{"compound": "NaAu3ZrSe4", "space_group": "P-43m", "method": "HLE16", "mean clamped-ion dielectric constant": 5.590, "orientationally averaged refractive index in the long-wavelength limit": 2.364, "extraordinary minus ordinary refractive index": 0.000}
{"compound": "TaNb3Se2", "space_group": "P4mm", "system": "+1.5% biaxial strain in the (001) plane", "method": "rVV10", "min. optical phonon freq. at Γ (imag. as negative) [1/cm]": 51.87}
{"compound": "intermetallic NbWAl", "space_group": "I4mm, no. 107", "system": "at the lattice parameters of VWAl", "method": "SOGGA", "density of states within about 0.2 eV of the Fermi energy [states/eV per atom]": 0.545, "average vF [10⁵ m/s]": 4.103, "direction-averaged ωp [eV]": 4.278, "Drude ħω_p (ab-plane component) [eV]": 4.116, "intraband plasma frequency ωp (E ∥ c) [eV]": 4.583, "orientation-averaged ρλ product [10⁻¹⁶ Ω m²]": 12.85}
{"compound": "KRb2F3", "space_group": "I4/mmm", "method": "DFT-LDA", "remark": "doubtful: it relaxed to a cell whose proportions differ from the given one's by over 8%", "calculated E_gap [eV]": 3.1}
{"compound": "SrCuInSe3", "space_group": "P21/m", "method": "PET-OMAD-S+D3(BJ) (machine-learned potential)", "min. optical phonon freq. at Γ (imag. as negative) [1/cm]": 41.25, "average lattice thermal conductivity at room temperature [W/(m·K)]": 1.633, "κl,avg (300 K, no isotope scattering) [W/(m·K)]": 1.638}
{"compound": "NaLa2NbO6", "space_group": "R3", "method": "optB88-vdW", "electron effective mass m* [m_e]": 2.87}
{"compound": "intermetallic In2ScTi5Ag4", "space_group": "I4/mmm, no. 139", "method": "r²SCAN", "formation energy from the elements [eV per atom]": -0.1}
{"compound": "AgCuCdGeS4", "space_group": "I-4", "method": "rSCAN", "volume per atom [Å^3/atom]": 21}
{"compound": "Ba2Pb2As2O", "space_group": "I4/mmm, no. 139", "method": "GGA-PBEsol", "volume per atom [Å^3/atom]": 28}
{"compound": "Ba2LaBiO6 (barium lanthanum bismuth oxide)", "space_group": "R-3, no. 148", "method": "TM", "volume per atom [Å^3/atom]": 17}
{"compound": "HfMoS3Te", "space_group": "P3m1, no. 156", "method": "r2SCAN+rVV10", "ρ_calc [g/cc]": 6.349, "avg. NN distance rNN [Å]": 2.536, "length of lattice vector a [Å]": 3.445, "cell parameter along the c axis [Å]": 12.68, "avg. NN distance at the Hf site (6 neighbors) [Å]": 2.537}
{"compound": "Hf4C3N", "space_group": "Pm-3m, no. 221", "method": "HSE", "formation energy from the elements [eV per atom]": -1.3}
{"compound": "Zn5S2Te3", "space_group": "R3m, no. 160", "method": "BEEF-vdW", "remark": "doubtful: it includes the strain energy of another functional's geometry", "formation energy from the elements [eV per atom]": -0.6}
{"compound": "intermetallic RbMgBi", "space_group": "P4/nmm, no. 129", "system": "biaxially strained by -2.25% in the (110) plane", "method": "HSE", "calculated E_gap [eV]": 1.0}
{"compound": "SrNbP2O8", "space_group": "C2/m, no. 12", "method": "r²SCAN", "min. optical phonon freq. at Γ (imag. as negative) [1/cm]": 31.10}
{"compound": "Mg3ZnO4 (magnesium zinc oxide)", "space_group": "Pmmm, no. 47", "system": "biaxially strained by -2.4% in the (001) plane", "method": "r²SCAN", "maximum distance from Mg to its first-shell neighbors [Å]": 2.103, "lattice strain perpendicular to the (001) planes [%]": 1.393}